[DFT (r2SCAN)] Al8 C3 N4 in R-3m, Be substitutional on Al (BeAl) (next to 3 C), site fraction 1/24: density of states within about 0.4 eV of the Fermi energy = 0.108 states/eV per atom
[DFT (PBEsol)] Ag1 F6 Fr2 in Fm-3m, Zn substitutional on Ag (ZnAg), site fraction 1/4 (remark: doubtful: a missing or small moment may come from starting with too little spin, or none): density of states within about 0.4 eV of the Fermi energy = 0.602 states/eV per atom
[DFT (PBEsol)] Ce1 P2 in P21/c: largest on-site spin moment = 0.205 Bohr magnetons
[PET-OMat-S (machine-learned potential)] Co4 Ni4 Pd5 in I4/m: formation enthalpy = 0.04 eV/atom
[DFT-LDA] B2 C1 Rh2 Y1 in I4/mmm, (100) surface, 3.7 Å thin film: E_vac − E_F = 4.46 eV
[DFT (r2SCAN)] ordered Ga0.5Al0.5Sb in Pmm2, Sn substitutional on Ga (SnGa) (site 3 of 3), site fraction 1/6: a-axis length = 4.419 Å, b-axis lattice constant = 4.396 Å, lattice parameter c = 18.54 Å, average of the 4 shortest interatomic distances from the doping site = 2.860 Å, change in average atomic volume = 2.890 %
[hybrid DFT (HSE06)] CaGeO3 perovskite in Pnma, Bi substitutional on Ge (BiGe), site fraction 1/8: calculated E_gap (HOMO-LUMO) = 0.710 eV, net spin magnetisation per cell = 1 Bohr magnetons, largest on-site spin moment = 0.181 Bohr magnetons
[DFT (r2SCAN)] C40 NbGe2, W substitutional on Nb (WNb), site fraction 1/9: density of states within about 0.4 eV of the Fermi energy = 0.330 states/eV per atom
[PET-OMAD-S (machine-learned potential)] Ba3 P2 S8 in P-3m1: V/N = 24.8 Å3/atom
[PET-MAD-S 1.6 (machine-learned potential)] Au1 Ba1 S3 Sc1 in Cmcm: isotropic shear modulus μ (Hill approximation) = 31.06 GPa, VRH-averaged elastic modulus E = 78.62 GPa, Hill-averaged Poisson ratio = 0.266, longitudinal wave speed c_L in a polycrystal = 4.101 km s⁻¹, transverse sound velocity v_t of the polycrystalline aggregate = 2.317 km s⁻¹, θ_D from elastic constants = 270.8 K
[HSE06@PBE] ordered CdTe0.5Se0.5 in P-4m2: calculated electronic band gap = 1.16 eV
[BEEF-vdW] Be2 P2 Ra1 in I4/mmm, (100) surface, 11.3 Å thin film: ionization potential = 4.13 eV